First-principles data

At the HSE06 level, Ge on Zn's site in zinc-blende ZnSe in F-43m (net spin 1 μB at charge +1 and 0 μB at charge 0) (remark: from an extrapolated curve; such barriers missed their lab check, and real ones can be far lower) shows a classical activation energy for electron capture at charge +1, from the CC diagram of 0.25 eV.
At the transition-state theory with Eckart tunneling on PBE0-D3(BJ)//ωB97X-D3(BJ) level, the gas-phase addition WOCl4 + HCOOH → W(HCOO)(OH)Cl4 (remark: not checked against measurements; may be far slower at low pressure) shows a common logarithm of the high-pressure limiting rate coefficient in cm³ molecule⁻¹ s⁻¹ at 100 °C of -21.0, a common logarithm of the high-pressure limiting rate coefficient in cm³ molecule⁻¹ s⁻¹ at 200 °C of -19.5, a common logarithm of the high-pressure limiting rate coefficient in cm³ molecule⁻¹ s⁻¹ at 300 °C of -18.5 and a common logarithm of the high-pressure limiting rate coefficient in cm³ molecule⁻¹ s⁻¹ at 400 °C of -17.8.
According to r2SCAN on HSE06 geometries, Be on Si's site next to Sc on Si's site in 4H-SiC in P63mc (4H polytype, charge -2, spin 1/2, on the hexagonal site of Si and the quasi-cubic site of Si, about Cs symmetry, nucleus: Be with 4 C at 1.87 to 1.92 Å, part of the defect, 1.88 Å from the atom with the most spin) has an isotropic hyperfine coupling constant for ⁹Be of 4.35 MHz, a ⁹Be dipolar HFC constant A_dip (A∥ = A_iso + 2A_dip) of -0.82 MHz, a ⁹Be quadrupole coupling constant of 0.30 MHz and a site spin magnetisation (Voronoi-cell integration) of 0.004 electrons.
At the r2SCAN+rVV10 level, the reaction Si-H + CH3OH → Si-OCH3 + H2 of one molecule with one Si-H bond in a-SiC:H with 42 at.% H (modeled as Si₄₀C₄₄H₆₀) (for a 1.48 Å Si–H bond picked as representative, Si environment 1 H + 1 C + 2 Si, leaving H attached to 1 Si) (remark: this method missed its lab check on reaction energies; the glass is a bond-switching model) shows a reaction free energy ΔG (T = 25 °C, p = 1 bar for each gas, byproduct desorbed into the gas) of 0.37 eV, a reaction free energy ΔG (T = 400 °C, p = 1 bar for each gas, byproduct desorbed into the gas) of 0.63 eV and a reaction free energy ΔG (T = 900 °C, p = 1 bar for each gas, byproduct desorbed into the gas) of 0.93 eV.
According to transition-state theory with Eckart tunneling on PW6B95-D3(BJ)//ωB97X-D3(BJ), the gas-phase reaction MoBr₄ + HCl → MoBr₃Cl + HBr (remark: the same calculation in ωB97M-V missed its lab check on rates; part of the path wasn't followed, so the barrier may be higher) has a common logarithm of the high-pressure limiting rate coefficient in cm³ molecule⁻¹ s⁻¹ at 100 °C of -21.1, a common logarithm of the high-pressure limiting rate coefficient in cm³ molecule⁻¹ s⁻¹ at 200 °C of -19.2, a common logarithm of the high-pressure limiting rate coefficient in cm³ molecule⁻¹ s⁻¹ at 300 °C of -17.9 and a common logarithm of the high-pressure limiting rate coefficient in cm³ molecule⁻¹ s⁻¹ at 400 °C of -17.0.
According to r2SCAN+rVV10, one Cr atom on free-standing monolayer 1H-MoS2 with one S vacancy in the upper face, at 4% biaxial tension (remark: not checked against measurements; the top is a crossing of two electronic states; assumes that the spin changes freely) has a through-layer migration barrier for an atom landing on the upper face, relative to its landing site of 2.98 eV and a ΔE‡ for upward passage through the sheet, relative to the landing site on the lower face of 2.20 eV.
At the LDA on r2SCAN+rVV10 geometries level, a slab model of the tetragonal HfO₂ (110) surface (P42/nmc, free-standing, 8 cation layers) (indexing cell: 3.6 × 3.6 × 5.2 Å, surface substitution: O → 2 F, count on each face: 2 per 26 Å² cell) (remark: not checked against measurements; the bare film is only metastable; it may have no barrier to the lower form; only metastable) shows an E_sub per substitution of 2 F for one O on the pristine slab, using HF and producing H₂O (negative when energetically favoured) of -2.980 eV.
According to DD-r2SCAN, Ti on the Ga site adjacent to an O-site vacancy in beta-Ga₂O₃ in C2/m (Ga site with 6 O neighbours at a mean 2.00 Å and O site with 4 Ga neighbours at a mean 2.01 Å, magnetic moment 0 μ_B at q = +3 and 1 μ_B at q = +2) (remark: one charge is never the lowest (negative U); the pair isn't bound at some charges; from an extrapolated curve; such barriers missed their lab check, and real ones can be far lower) has a classical activation energy for electron capture at charge +3, from the CC diagram of 0.22 eV.